Calculated properties

Crystal, Space group, Theory, Remark, HfSn2S6–HfTi2S6 mixing energy (C2/m endmembers as reference) [meV per atom]
monoclinic HfTiSnS6, Cm, r2SCAN0, doubtful: it includes the strain energy of another functional's geometry, 15.98